First-principles data

We ran PBEsol ΔSCF on r2SCAN+rVV10 geometries on a surface O atom (bonded to Si, and to Si of the adsorbate; 0.3 Å below the adsorbate-free surface's top heavy atom; one of 2 alike) beside the adsorbed product of the step O-H* + O-SiH2I* → (O)2SiH2* + HI (earlier: SiH2I2 binds at O-H and loses I as HI) on amorphous SiO₂ with 4.1 OH groups/nm² (coverage = 0.69/nm2) (remark: its lab check passed, but had no case like this; one small patch, and a learned potential made the glass; the surface is metastable, as it has a lower form; the product may have lower forms) and found that its core-level O 1s binding energy (from the vacuum level of the adsorbate-free surface, calibrated to one measured line) is 538.34 eV and its core-level O 1s binding-energy shift (relative to the substrate's own line) is 0.18 eV.